First-principles data

La4 Sb2 Si1 [I-42d, #122]; r2SCAN+rVV10; DOS(E_F): 0.93 per eV per atom